Calculated properties

Task: estimate the a mean-field microkinetic model on optB88-vdW//rev-vdW-DF2 (worse than guessing on published processes) result for thermal ALD of Ir on Ir(211) using sequential exposures to Ir(acac)(CO)<sub>2</sub>, O<sub>3</sub> and H<sub>2</sub> (doses: 10 Pa for 2 s then 100 Pa for 10 s then 100 Pa for 10 s, with 5 s purges, acac: acetylacetonate) (remark: this model missed its lab check; every site acts as a step edge in the model; the precursor already loosens a ligand as it lands; the model has no sink for the precursor's carbon, so any that stays limits growth; unlimited, CVD-like growth from an endless supply of gas, with solid C favoured; the outcome rests on a by-product's vapour pressure, which is very unsure).
Answer: net Ir deposition per ALD cycle at 400 °C 30 atoms/nm²

Q: What does a mean-field microkinetic model on r²SCAN+rVV10//rev-vdW-DF2 (worse than guessing on published processes) give for IrSi growth on Si-terminated IrSi(011) (unit cell with b < a < c) by thermal ALD with IrCl3 dosed first and Si2H6 second (doses: 10 Pa for 2 s then 100 Pa for 10 s, with 5 s purges) (remark: this model missed its lab check; growth from the precursor alone may be false; some by-products' volatility is assumed; saturation is unsure, as dense layers rebuild the surface; unlimited, CVD-like growth from an endless supply of gas, off the film's composition)?
A: The net Ir deposition per ALD cycle at 400 °C is 1300 atoms/nm² and the net Si deposition per ALD cycle at 400 °C is 2200 atoms/nm².